Calculated properties

compound & space group & system & theory & remark & result \\
\hline
rhombohedral ordered Sc0.5In0.5N & R-3m & - & GW (G0W0 from PBE) & - & theoretical VBM–CBM gap 3.08 eV \\
B2NSb & Cmm2 & - & rSCAN & - & N(E) within ~0.2 eV of E_F 0.221 states/eV per atom; average v_F 6.884 10⁵ m/s \\
hexagonal HfWN2 (hafnium tungsten nitride) & P-6m2 & -0.8% [0001] uniaxial strain & GGA-PBE & - & theoretical VBM–CBM gap 0.00 eV \\
cubic Sr2NiMoS6 (strontium nickel molybdenum sulfide) & Fm-3m & - & RPBE & doubtful: it includes the strain energy of another functional's geometry & ΔE_f -0.85 eV per atom \\
In2GaAl2P5 & Cm & -2% biaxial strain in the (001) plane & AM05 & - & CBM effective mass 0.35 m0 \\
B11 ZrAg & P4/nmm & - & optB88-vdW & doubtful: it includes the strain energy of another functional's geometry & ΔE_f -0.14 eV per atom \\
monoclinic ordered Mg0.25Zn0.75O & Cm & +1% [001] uniaxial strain & GGA-PBEsol & - & CBM effective mass 0.20 m0 \\
ThAu2 & P6/mmm & - & GGA-PBEsol & - & N(E) within ~0.2 eV of E_F 0.606 states/eV per atom; average v_F 4.846 10⁵ m/s \\
rhombohedral ScInGa2O6 (scandium indium gallium oxide) & R3 & biaxially strained by -1.5% in the (0001) plane & r²SCAN & doubtful & hole effective mass (harmonic mean over directions) 1.899 m0 \\
tetragonal In2AlP2As & I-4m2 & - & GGA-PBEsol & - & volume per atom 24.4 Å³/atom \\
hexagonal AgBi2 intermetallic & P6/mmm & - & GGA-PBE & - & cell length a 5.559 angstrom; c 3.228 angstrom; density ρ 10.11 g/cm3; avg. NN distance r_NN 3.216 angstrom \\
orthorhombic Hf2SnGeO8 & Cmmm & biaxially strained by +1% in the (001) plane & SCAN & - & hole effective mass (harmonic mean over directions) 1.798 m0 \\
tetragonal CuSn3O4 (copper tin oxide) & P4/mmm & - & rev-vdW-DF2 & - & N(E) within ~0.2 eV of E_F 0.461 states/eV per atom; spin polarisation near the Fermi level -17.81 %; highest spin magnetic moment among all atomic sites 0.224 μB \\
cubic Ru2FeV intermetallic & Fm-3m & - & PET-OMat-S (machine-learned potential) & - & polycrystalline shear modulus in the Voigt-Reuss-Hill approximation 96.52 GPa; aggregate Young's modulus Y (VRH) 250.6 GPa; second-order elastic constant C11 310.2 GPa; second-order elastic constant C12 155.5 GPa; second-order elastic constant C44 111.9 GPa; Poisson's ratio (Hill) 0.298 \\
hexagonal ordered In0.5Ga0.5S & P-6m2 & - & PBE+rVV10L & - & hole effective mass (harmonic mean over directions) 0.344 m0 \\
Ti7NiSi8 & Pm & - & SevenNet-l3i5 (machine-learned potential) & without LO-TO splitting & highest phonon wavenumber at q = 0 (without LO–TO splitting) 446 cm^-1 \\